DFT results

Task: estimate the r2SCAN meta-GGA result for rhombohedral Cu6As in R-3m.
Answer: interband part of Im ε(ω) at a photon energy of 0.5 eV 23, interband part of Im ε(ω) at a photon energy of 0.75 eV 40, interband part of Im ε(ω) at a photon energy of 1 eV 31, interband part of Im ε(ω) at a photon energy of 1.25 eV 20, interband part of Im ε(ω) at a photon energy of 1.5 eV 20 and interband part of Im ε(ω) at a photon energy of 2 eV 20

Q: What does r2SCAN meta-GGA give for Ta2Cu3Ge in P63/mmc?
A: The interband part of Im ε(ω) at a photon energy of 0.5 eV is 61, the interband part of Im ε(ω) at a photon energy of 0.75 eV is 43, the interband part of Im ε(ω) at a photon energy of 1 eV is 33, the interband part of Im ε(ω) at a photon energy of 1.25 eV is 37, the interband part of Im ε(ω) at a photon energy of 1.5 eV is 32 and the interband part of Im ε(ω) at a photon energy of 2 eV is 18.

Q: What does r2SCAN meta-GGA give for orthorhombic tungsten diarsenide in Cmc2_1?
A: The interband part of Im ε(ω) at a photon energy of 0.5 eV is 5.6, the interband part of Im ε(ω) at a photon energy of 0.75 eV is 15, the interband part of Im ε(ω) at a photon energy of 1 eV is 21, the interband part of Im ε(ω) at a photon energy of 1.25 eV is 25, the interband part of Im ε(ω) at a photon energy of 1.5 eV is 20 and the interband part of Im ε(ω) at a photon energy of 2 eV is 18.

Q: What does r2SCAN meta-GGA give for CaLaNi8C2 in P6/mmm?
A: The interband part of Im ε(ω) at a photon energy of 3 eV is 12 and the interband part of Im ε(ω) at a photon energy of 5 eV is 7.4.

Q: What does r2SCAN meta-GGA give for trigonal Ga2InPd2Sc in P-3m1?
A: The interband part of Im ε(ω) at a photon energy of 0.5 eV is 94, the interband part of Im ε(ω) at a photon energy of 0.75 eV is 36, the interband part of Im ε(ω) at a photon energy of 1 eV is 20, the interband part of Im ε(ω) at a photon energy of 1.25 eV is 19, the interband part of Im ε(ω) at a photon energy of 1.5 eV is 23 and the interband part of Im ε(ω) at a photon energy of 2 eV is 13.

Q: What does r2SCAN meta-GGA give for tetragonal In2Au4Ba in I4/mcm?
A: The interband part of Im ε(ω) at a photon energy of 3 eV is 7.7 and the interband part of Im ε(ω) at a photon energy of 5 eV is 4.4.

Task: estimate the r2SCAN meta-GGA result for tetragonal PdMoHf2 in P4/mmm.
Answer: interband part of Im ε(ω) at a photon energy of 3 eV 17 and interband part of Im ε(ω) at a photon energy of 5 eV 13

Q: What does r2SCAN meta-GGA give for tetragonal Rh2Nb2Mg in P4/mbm?
A: The interband part of Im ε(ω) at a photon energy of 3 eV is 18 and the interband part of Im ε(ω) at a photon energy of 5 eV is 13.

Task: estimate the r2SCAN meta-GGA result for tetragonal InZr in P4/mmm.
Answer: interband part of Im ε(ω) at a photon energy of 0.5 eV 19, interband part of Im ε(ω) at a photon energy of 0.75 eV 15, interband part of Im ε(ω) at a photon energy of 1 eV 13, interband part of Im ε(ω) at a photon energy of 1.25 eV 21, interband part of Im ε(ω) at a photon energy of 1.5 eV 19 and interband part of Im ε(ω) at a photon energy of 2 eV 16

Task: estimate the r2SCAN meta-GGA result for Sr2ScNi3As4 in P-4m2.
Answer: interband part of Im ε(ω) at a photon energy of 3 eV 9.7 and interband part of Im ε(ω) at a photon energy of 5 eV 8.9

Task: estimate the r2SCAN meta-GGA result for rhombohedral Zn2Cu7Y3 in R-3m.
Answer: interband part of Im ε(ω) at a photon energy of 0.5 eV 111, interband part of Im ε(ω) at a photon energy of 0.75 eV 79, interband part of Im ε(ω) at a photon energy of 1 eV 38, interband part of Im ε(ω) at a photon energy of 1.25 eV 31, interband part of Im ε(ω) at a photon energy of 1.5 eV 26 and interband part of Im ε(ω) at a photon energy of 2 eV 12

Q: What does r2SCAN meta-GGA give for In6Ga2Sn in C2/m?
A: The interband part of Im ε(ω) at a photon energy of 0.5 eV is 207, the interband part of Im ε(ω) at a photon energy of 0.75 eV is 119, the interband part of Im ε(ω) at a photon energy of 1 eV is 74, the interband part of Im ε(ω) at a photon energy of 1.25 eV is 58, the interband part of Im ε(ω) at a photon energy of 1.5 eV is 38 and the interband part of Im ε(ω) at a photon energy of 2 eV is 17.

Q: What does r2SCAN meta-GGA give for hexagonal InRhNd in P-62m?
A: The interband part of Im ε(ω) at a photon energy of 3 eV is 13 and the interband part of Im ε(ω) at a photon energy of 5 eV is 6.1.

Q: What does r2SCAN meta-GGA give for Hf3Ir2Zn in Cmmm?
A: The interband part of Im ε(ω) at a photon energy of 0.5 eV is 34, the interband part of Im ε(ω) at a photon energy of 0.75 eV is 26, the interband part of Im ε(ω) at a photon energy of 1 eV is 27, the interband part of Im ε(ω) at a photon energy of 1.25 eV is 31, the interband part of Im ε(ω) at a photon energy of 1.5 eV is 30 and the interband part of Im ε(ω) at a photon energy of 2 eV is 22.

Q: What does r2SCAN meta-GGA give for monoclinic SnPdSr in P2_1/c?
A: The interband part of Im ε(ω) at a photon energy of 0.5 eV is 22, the interband part of Im ε(ω) at a photon energy of 0.75 eV is 33, the interband part of Im ε(ω) at a photon energy of 1 eV is 37, the interband part of Im ε(ω) at a photon energy of 1.25 eV is 29, the interband part of Im ε(ω) at a photon energy of 1.5 eV is 22 and the interband part of Im ε(ω) at a photon energy of 2 eV is 16.

Q: What does r2SCAN meta-GGA give for rhombohedral SnGa8Zn6 in R-3?
A: The interband part of Im ε(ω) at a photon energy of 3 eV is 8.7 and the interband part of Im ε(ω) at a photon energy of 5 eV is 1.9.

Task: estimate the r2SCAN meta-GGA result for monoclinic Al8Cu2Co in C2/m.
Answer: interband part of Im ε(ω) at a photon energy of 3 eV 21 and interband part of Im ε(ω) at a photon energy of 5 eV 6.1

Q: What does r²SCAN+rVV10 give for tetragonal In4AsSe3 in I4/mmm?
A: The interband part of Im ε(ω) at a photon energy of 3 eV is 18 and the interband part of Im ε(ω) at a photon energy of 5 eV is 8.3.

Q: What does r2SCAN meta-GGA give for tetragonal ZnRuNiTa in I-4m2?
A: The interband part of Im ε(ω) at a photon energy of 3 eV is 18 and the interband part of Im ε(ω) at a photon energy of 5 eV is 11.

Task: estimate the r²SCAN+rVV10 result for half-Heusler lanthanum platinum bismuthide in F-43m.
Answer: interband part of Im ε(ω) at a photon energy of 0.5 eV 7.7, interband part of Im ε(ω) at a photon energy of 0.75 eV 9.1, interband part of Im ε(ω) at a photon energy of 1 eV 10, interband part of Im ε(ω) at a photon energy of 1.25 eV 12, interband part of Im ε(ω) at a photon energy of 1.5 eV 19 and interband part of Im ε(ω) at a photon energy of 2 eV 29

Q: What does r2SCAN meta-GGA give for tetragonal La2BC2 in I4/mmm?
A: The interband part of Im ε(ω) at a photon energy of 3 eV is 4.5 and the interband part of Im ε(ω) at a photon energy of 5 eV is 8.7.

Q: What does r2SCAN meta-GGA give for orthorhombic Al2Cu3La in Cmmm?
A: The interband part of Im ε(ω) at a photon energy of 0.5 eV is 50, the interband part of Im ε(ω) at a photon energy of 0.75 eV is 39, the interband part of Im ε(ω) at a photon energy of 1 eV is 25, the interband part of Im ε(ω) at a photon energy of 1.25 eV is 20, the interband part of Im ε(ω) at a photon energy of 1.5 eV is 19 and the interband part of Im ε(ω) at a photon energy of 2 eV is 18.

Q: What does r2SCAN meta-GGA give for Ti2NiIr in Fmmm?
A: The interband part of Im ε(ω) at a photon energy of 3 eV is 25 and the interband part of Im ε(ω) at a photon energy of 5 eV is 13.

Q: What does r2SCAN meta-GGA give for orthorhombic Ga7Pd2Sc3 in Cmmm?
A: The interband part of Im ε(ω) at a photon energy of 3 eV is 12 and the interband part of Im ε(ω) at a photon energy of 5 eV is 9.4.